First-principles data

palladium silicide (space group P-62m, #189), Cr in solid solution, Δμi ≤ 0 and vacancy E_f ≥ 0 as the only bounds on the rich limits, no limits from other compounds by optB86b-vdW on r2SCAN geometries (remark: the same calculation in r2SCAN missed its lab check) => equilibrium activation energy of diffusion by Pd vacancies, from its most stable site (Pd-rich) 3.64 eV, equilibrium activation energy of diffusion by Pd vacancies, from its most stable site (Si-rich) 1.74 eV